LaPt2As (space group #122)
functional: hybrid DFT (HSE06)
remark: without LO-TO splitting
top zone-centre optical mode: 312 1/cm

Zr2NbFe2 (space group #71)
functional: DFT-PBEsol
remark: without LO-TO splitting
top zone-centre optical mode: 235 1/cm

Mg2Lu2O5 (space group #194)
functional: DFT-PBEsol
remark: without LO-TO splitting
top zone-centre optical mode: 678 1/cm

SrNiMnGe2 (space group #119)
functional: MACE-MPA-0 (machine-learned potential)
remark: without LO-TO splitting
top zone-centre optical mode: 236 1/cm

UAgSb2 (space group P4/nmm)
functional: PET-OMat-S (machine-learned potential)
remark: without LO-TO splitting
top zone-centre optical mode: 151 1/cm

PdSn5Sb4 (space group I4/mmm)
functional: PET-OMat-S (machine-learned potential)
remark: without LO-TO splitting
top zone-centre optical mode: 181 1/cm

Ru2AgNiAl4 (space group #99)
functional: DFT-PBEsol
remark: without LO-TO splitting
top zone-centre optical mode: 355 1/cm

Ba2GaTaO6 (space group #225)
functional: DFT-PBEsol
remark: without LO-TO splitting
top zone-centre optical mode: 789 1/cm

C12H9NOS2 (space group #14), at p = 1 GPa
functional: rVV10
remark: doubtful: the cell isn't fully relaxed; without LO-TO splitting
top zone-centre optical mode: 3204 1/cm

Ca2Pt6Si (space group C2/m)
functional: DFT-PBEsol
remark: without LO-TO splitting
top zone-centre optical mode: 419 1/cm

TaWMo2Co12 (space group #187)
functional: EAM (force field)
remark: without LO-TO splitting
top zone-centre optical mode: 297 1/cm

beta-BeO, (001)-plane biaxial strain: +0.5%
functional: PET-OMAD-S+D3(BJ) (machine-learned potential)
remark: without LO-TO splitting
top zone-centre optical mode: 974 1/cm
experimental value: unstrained BeO (bromellite, P63mc): highest zone-centre phonon = 1097 cm⁻¹ (Raman)